tetragonal SrSnO3 (I4/mcm), -1.2% uniaxial strain along [110] by PBEsol -> lowest photon energy hν with α ≥ 10 μm⁻¹ 3.387 eV, reflectivity R(λ = 589 nm) 15.05 %, n(589 nm) 2.268, absorption index k at 589 nm 0.005, n(193 nm) 2.488, absorption index k at 193 nm 0.750
magnesium orthosilicate (No. 164), -0.75% uniaxial strain along [1-100] by PBEsol -> lowest photon energy hν with α ≥ 10 μm⁻¹ 5.925 eV, reflectivity R(λ = 589 nm) 7.282 %, n(589 nm) 1.739, absorption index k at 589 nm 0.000, n(193 nm) 2.002, absorption index k at 193 nm 0.194; vs observed: unstrained Mg2SiO4 (forsterite): refractive index 1.67 (at 589 nm, single value for birefringent crystal)
Ag2ZnSnSTe3 (No. 8), +1% biaxial strain in the (001) plane by r2SCAN (remark: doubtful: so small a gap may close between the k-points) -> lowest photon energy hν with α ≥ 10 μm⁻¹ 1.419 eV, reflectivity R(λ = 589 nm) 25.95 %, n(589 nm) 2.896, absorption index k at 589 nm 0.681, n(193 nm) 1.648, absorption index k at 193 nm 1.997
Rb2ZrClBr5 (I4mm) by r2SCAN0 -> lowest photon energy hν with α ≥ 10 μm⁻¹ 5.251 eV, reflectivity R(λ = 589 nm) 8.213 %, n(589 nm) 1.803, absorption index k at 589 nm 0.000, n(193 nm) 1.551, absorption index k at 193 nm 0.717
SiBr4 (I-43m) by MGGAC -> lowest photon energy hν with α ≥ 10 μm⁻¹ 6.569 eV, reflectivity R(λ = 589 nm) 5.275 %, n(589 nm) 1.596, absorption index k at 589 nm 0.000, n(193 nm) 2.047, absorption index k at 193 nm 0.047
Ca3Ga2O6 (No. 139), -1% uniaxial strain along [100] by PBEsol -> lowest photon energy hν with α ≥ 10 μm⁻¹ 4.393 eV, reflectivity R(λ = 589 nm) 13.34 %, n(589 nm) 2.151, absorption index k at 589 nm 0.000, n(193 nm) 2.641, absorption index k at 193 nm 0.818
Ga2F3 (No. 12) by evGW@r2SCAN -> lowest photon energy hν with α ≥ 10 μm⁻¹ 5.338 eV, reflectivity R(λ = 589 nm) 9.050 %, n(589 nm) 1.861, absorption index k at 589 nm 0.000, n(193 nm) 2.262, absorption index k at 193 nm 0.938
Al3AsS3 (Cm) by HSE06 -> lowest photon energy hν with α ≥ 10 μm⁻¹ 4.351 eV, reflectivity R(λ = 589 nm) 16.66 %, n(589 nm) 2.379, absorption index k at 589 nm 0.000, n(193 nm) 3.018, absorption index k at 193 nm 1.846
VInF3 (No. 221) by PBEsol -> lowest photon energy hν with α ≥ 10 μm⁻¹ 2.577 eV, reflectivity R(λ = 589 nm) 15.71 %, n(589 nm) 2.302, absorption index k at 589 nm 0.146, n(193 nm) 1.986, absorption index k at 193 nm 0.828
double perovskite tricalcium tungstate, +1.2% uniaxial strain along [100] by r2SCAN -> lowest photon energy hν with α ≥ 10 μm⁻¹ 4.046 eV, reflectivity R(λ = 589 nm) 13.93 %, n(589 nm) 2.191, absorption index k at 589 nm 0.000, n(193 nm) 1.594, absorption index k at 193 nm 0.554
Zn2In2As2SeS (No. 6), +2.25% shear strain between [100] and [010] by HSE06 -> lowest photon energy hν with α ≥ 10 μm⁻¹ 2.726 eV, reflectivity R(λ = 589 nm) 25.85 %, n(589 nm) 3.056, absorption index k at 589 nm 0.185, n(193 nm) 1.941, absorption index k at 193 nm 2.344
Cd2ZnSe2Te (No. 156) by HSEsol -> lowest photon energy hν with α ≥ 10 μm⁻¹ 2.891 eV, reflectivity R(λ = 589 nm) 22.39 %, n(589 nm) 2.780, absorption index k at 589 nm 0.197, n(193 nm) 1.694, absorption index k at 193 nm 1.938
Ta2O5 (C2/m) by B3LYP -> lowest photon energy hν with α ≥ 10 μm⁻¹ 5.553 eV, reflectivity R(λ = 589 nm) 9.175 %, n(589 nm) 1.869, absorption index k at 589 nm 0.000, n(193 nm) 2.284, absorption index k at 193 nm 0.639; vs observed: Ta2O5 (phase not stated): refractive index 2.28 (at 400 nm)
rhombohedral LAO, +3% shear strain between [0001] and [11-20] by PBEsol -> lowest photon energy hν with α ≥ 10 μm⁻¹ 4.894 eV, reflectivity R(λ = 589 nm) 14.86 %, n(589 nm) 2.255, absorption index k at 589 nm 0.000, n(193 nm) 2.435, absorption index k at 193 nm 0.685; vs observed: unstrained LaAlO3 (R-3c): refractive index 2 (single crystal, at 611 nm)
Pb2ZnGe2O7 (No. 113) by DD-RSH-CAM -> lowest photon energy hν with α ≥ 10 μm⁻¹ 5.862 eV, reflectivity R(λ = 589 nm) 9.682 %, n(589 nm) 1.903, absorption index k at 589 nm 0.000, n(193 nm) 2.730, absorption index k at 193 nm 0.536
Rb3ReO4 (No. 44), -1.2% uniaxial strain along [001] by HSE06 -> lowest photon energy hν with α ≥ 10 μm⁻¹ 4.232 eV, reflectivity R(λ = 589 nm) 9.335 %, n(589 nm) 1.880, absorption index k at 589 nm 0.000, n(193 nm) 2.328, absorption index k at 193 nm 0.380